Calculated properties

gaseous Fe(chd)(CO)3, name: tricarbonyl(1,3-cyclohexadiene)iron | binary-encounter-Bethe (BEB) theory on Hartree-Fock orbitals with an ωB97M-V threshold (remark: not checked against measurements; its ionization threshold is unsure) | electron-impact ionization rate constant (Maxwellian EEDF, T$_e$ = 2 eV): 6.4e-16 m³/s | electron-impact ionization rate constant (Maxwellian EEDF, T$_e$ = 3 eV): 4.2e-15 m³/s | electron-impact ionization rate constant (Maxwellian EEDF, T$_e$ = 5 eV): 2.5e-14 m³/s | electron-impact ionization rate constant (Maxwellian EEDF, T$_e$ = 10 eV): 1.4e-13 m³/s